Calculated properties

formula  space group  system  functional  shortest H-Au distance [Å]  distance of H from the nearest ideal Au site [Å]
cubic Au  #225  interstitial hydrogen atom (H_i), most stable site, H next to 4 Au  r2SCAN  1.90  1.79